DFT results

Within DFT-LDA, rutile-type TiO₂ ((110) film at +1% biaxial strain, space group Imma, the ideal rutile cell's axes a ≤ b) (remark: the same calculation in PBEsol on the r2SCAN+rVV10 structure missed its lab check) is found to have an optical permittivity along a of 7.33, an optical permittivity along b of 7.33 and an optical permittivity along c of 8.81.
Within r2SCAN on r2SCAN+rVV10 geometries, a C atom (in C5H9O2; bonded to 4 C) of reacted tBuCOOH (split into C5H9O2 (on Ti) and H (on Ti)) on bare TiN(100) (coverage 0.86 per nm²) (remark: other products may be lower; the hole is probably overscreened in this small cell; a charge-transfer final state, so the main line may lie higher) is found to have a Bader charge of C (with the core hole, counting its charge) of -0.98 e and an adsorbate's gain of Bader electrons with the core hole (which overstates the charge transfer) of 0.41.
A surface Al atom (bonded to 3 O, and to Ru of the adsorbate; 0.5 Å above the adsorbate-free surface's top heavy atom) beside intact adsorbed RuCp2 on bare α-Al2O3(0001) (coverage 0.73 per nm²) was studied in r2SCAN ΔSCF on r2SCAN+rVV10 geometries (remark: its lab check passed, but had no case like this; its calibration, in a metal, may not carry over), where its core-level Al 2p3/2 binding energy (from the vacuum level of the adsorbate-free surface, calibrated to one measured line) equals 78.23 eV.
Within r2SCAN+rVV10, ZrO₂:C (Pca2₁, C on 6.25% of cation sites) (cell and ions relaxed to zero stress, single Zr₃₀C₂O₆₄ SQS cell) is found to have an effective coordination number of C of 3.0, a mean bond length of C of 1.289 Å, an effective coordination number of Zr of 6.6, a mean bond length of Zr of 2.141 Å, an effective coordination number of O of 3.1 and a mean bond length of O of 2.056 Å.
the product complex of the gas-phase reaction Si(OCH3)3(CH2CH2CH3) + B(OH)(OSiH3)2 → Si(OCH3)2(CH2CH2CH3)(OB(OSiH3)2) + CH3OH (singlet; second reactant: a molecular model of boron's hydroxyl; surface modeled: silica) was studied in PBE0-D3(BJ)//ωB97X-D3(BJ) (remark: not checked against measurements), where its enthalpy at 298 K relative to the separated reactants equals -41.8 kJ/mol.
O₂ adsorbed on the (111) face of iridium with an existing adlayer of 1.9 acac/nm² (1.61 nm² cell, acac: acetylacetonate) was studied in rev-vdW-DF2 (remark: this method missed its lab check on clean surfaces; an adsorbed state may be short-lived; the clean surface's cell may differ in width), where its change in adsorption energy from the clean surface (positive if weaker) equals -0.29 eV.
Within ωB97M-V//ωB97X-D3(BJ), the gas-phase dissociative ionization e⁻ + MnBr(CO) → MnBr + CO⁺ + 2 e⁻ (remark: not checked against measurements; unsure, as CCSD(T) disagrees) is found to have a thermochemical threshold energy at 0 K of 14.82 eV.
A substitutional P impurity at the Si site complexed with interstitial C in 4H-SiC (P6₃mc) (4H polytype, charge +1, spin 1, on the hexagonal site of Si, about Cs symmetry, nucleus: P with 4 C at 1.70 to 1.82 Å, part of the defect, 2.61 Å from the atom with the most spin) was studied in DD-PBE0 on HSE06 geometries, where its net spin on the atom (in its Voronoi cell) equals 0.089 electrons.
Within r2SCAN meta-GGA, an O atom (neighbours Zn at 1.91 Å (which has 4 O), In at 2.04 Å (4 O), In at 2.09 Å (4 O); 1.81 Å from the defect) at an O vacancy (charge +1; the missing O was bonded to 3 In and 1 Zn; nearest metals In at 1.9 Å, Zn at 2.2 Å, In at 2.5 Å, In at 2.8 Å and In at 2.9 Å) in amorphous InGaZnO4 of low density (5.53 g/cm³) (remark: a learned potential made the glass; this form is never the stable one in HSE06) is found to have a net s spin on the atom (in its PAW sphere) of 0.009 electrons and a net p spin on the atom (in its PAW sphere) of 0.046 electrons.
an isolated Mg⁰–Sn⁰ atom pair (lowest-energy electronic solution found, vs. two non-interacting atoms) was studied in scalar-relativistic r2SCAN (remark: not checked against measurements), where its interaction energy (0.5 Å apart) equals 1144.4 eV, its interaction energy (0.6 Å apart) equals 659.4 eV, its interaction energy (0.7 Å apart) equals 409.1 eV, its interaction energy (0.8 Å apart) equals 263.2 eV, its interaction energy (0.9 Å apart) equals 165.6 eV and its interaction energy (1 Å apart) equals 104.5 eV.
Within r2SCAN+rVV10, MoCl5 adsorbed on a-SiO₂ slab with 4.1 surface OH per nm² (cell footprint 1.45 nm²) (remark: not checked against measurements; one patch of a glass that a learned potential made; the slab has a lower form) is found to have a molecular adsorption energy (negative if bound) of -1.08 eV.
A Ga atom (neighbours O at 1.83, 1.84 and 1.87 Å; H at 1.57 Å; nearest metal Ga at 2.87 Å; 1.57 Å from the defect) at interstitial H (charge -1; as H on metal; nearest metals Ga at 1.6 Å, Ga at 1.9 Å, Ga at 2.8 Å, Ga at 2.9 Å and Ga at 2.9 Å) in Ga₂O₃ (amorphous) was studied in LAK ΔSCF on r2SCAN geometries (remark: not checked against measurements; a learned potential made the glass; usually not the lowest form at this charge; without the cell's charged background, about 0.2 eV higher per unit of positive charge), where its core-level Ga 2p binding-energy shift (relative to its element's mean in the defect-free film) equals -0.10 eV.
the gas-phase reaction ZrCpCl3 → ZrCl3 + Cp was studied in a collision-limit estimate on ωB97M-V//PBE0-D3(BJ) with Lindemann falloff (remark: not checked against measurements), where its log10 of an upper bound on the rate constant in s⁻¹ (300 °C, in 100 Pa of N2) equals -18.4.
A C atom (in C10H10ClHf; bonded to H, 2 C and Hf; one of 8 alike) of reacted HfCp2Cl2 (split into C10H10ClHf (on Ru) and Cl (on Ru)) on bare Ru(0001) (coverage 0.99 per nm²) was studied in r2SCAN ΔSCF on r2SCAN+rVV10 geometries (remark: not checked against measurements; other products may be lower), where its initial-state part of the C 1s shift (relative to C bonded to H, 2 C and Hf in gaseous HfCp2Cl2, after adding the adsorbate-free surface's work function) equals 1.20 eV.
Within r2SCAN+rVV10, wurtzite Al0.83Sc0.17N with Y on 2.08% of the cation sites (stress-free, one quasi-random Al39Sc8YN48 cell) is found to have an effective coordination number of N of 3.8 and a mean bond length of N of 1.920 Å.
A surface Mo atom (bonded to 10 Mo, and to C and Ga of the adsorbate; 0.1 Å above the adsorbate-free surface's top heavy atom; one of 3 alike) beside intact adsorbed GaMe3 on clean Mo(110) surface (adsorbed at a surface density of 0.89 × 10¹⁴ per cm²) was studied in RPBE ΔSCF on r2SCAN+rVV10 geometries (remark: its lab check passed, but had no case like this; at best metastable, as a reacted form is lower), where its core-level Mo 3d5/2 binding energy (from the Fermi level, calibrated to one measured line) equals 227.76 eV and its core-level Mo 3d5/2 binding-energy shift (relative to the substrate's own line) equals -0.14 eV.